SrCrMoO6 [Cm] by GGA-PBEsol -> density 3.684 g/cc, average distance from each atom to its closest neighbor 1.831 Å, length of lattice vector a 11.19 Å, cell length b 3.853 Å, length of lattice vector c 7.115 Å, interaxial angle β in the conventional cell 103.1 degrees
tetragonal Rh4Cu2In2BC [I4/mmm] by r²SCAN -> density 9.811 g/cc, average distance from each atom to its closest neighbor 2.179 Å, length of lattice vector a 5.775 Å, length of lattice vector c 8.030 Å, average distance from the Cu site to its 2 nearest neighbors 2.008 Å
Fe2O3 [Ia-3] by GGA-PBEsol (remark: doubtful) -> density 5.437 g/cc, average distance from each atom to its closest neighbor 1.877 Å, length of lattice vector a 9.206 Å, average distance from the Fe site to its 6 nearest neighbors 1.988 Å [measured: a = 9.404 Å (β, cubic); Fe2O3 (hexagonal, R-3c): density = 5.24 g/cm³]
Ni3Zn2Sn [P-3m1] by GGA-PBEsol -> density 9.241 g/cc, average distance from each atom to its closest neighbor 2.478 Å, length of lattice vector a 4.147 Å, length of lattice vector c 5.133 Å, mean radius of the first coordination shell around the nickel site 2.685 Å